| formula | symmetry | method | result |
|---|---|---|---|
| MgMnTe2 | I-42d | r2SCAN | magnetic moment 0.00 μ_B/atom |
| AlCo4Fe | P3m1 | the RPA on the volume (on r2SCAN's orbitals) | RPA equilibrium volume 11.51 Å³ per atom |